{"formula": "cobalt vanadium oxide CoV₃O₈", "sg": "No. 45", "xc": "r2SCAN+U", "bulk modulus [GPa]": 122}
{"formula": "LaAu intermetallic", "sg": "No. 62", "case": "(102)-oriented surface", "xc": "r2SCAN", "work function [eV]": 2.9}
{"formula": "La5Sn2O12", "sg": "C2/m", "xc": "r2SCAN", "volume [Å³ per atom]": 16}
{"formula": "BaB2O4", "sg": "R3c", "xc": "r2SCAN", "bulk modulus [GPa]": 56, "experimental value": "bulk modulus 60.6 GPa (β)"}
{"formula": "Ge₂Mo₂O₇", "sg": "No. 12", "xc": "r2SCAN+DMFT on the frontier bands at 600 K, paramagnetic", "lasting local moment by DMFT on the frontier bands [μB]": 3}
{"formula": "thallium sulfide Tl₃S₂", "sg": "No. 11", "case": "start: r²SCAN", "xc": "GW (G0W0@r2SCAN)", "theoretical band gap [eV]": 1.3}
{"formula": "Y₄MnGa₁₂ intermetallic", "sg": "No. 229", "xc": "r2SCAN", "formation energy [eV per atom]": -0.6}
{"formula": "indium arsenide InAs", "case": "type: rock salt", "xc": "the relaxation of a second structure type (r2SCAN)", "theoretical functional's gap in the rock-salt form [eV]": 0.00}
{"formula": "TlSe-type TlInS2", "sg": "I4/mcm", "xc": "r2SCAN", "shear modulus [GPa]": 13, "Young's modulus [GPa]": 34}
{"formula": "(101̄)-oriented O₁₀Sc₂Se₃ surface", "sg": "No. 14", "xc": "r2SCAN+rVV10", "surface energy [J/m²]": 0.6}
{"formula": "ordered Ba₁.₅Sr₀.₅SnO₃", "sg": "No. 164", "xc": "HSE06", "theoretical least direct gap [eV]": 3.07}
{"formula": "(101̄2)-oriented BaCF₂O₃Zn surface", "sg": "No. 176", "xc": "r2SCAN", "surface energy [J/m²]": 0.6}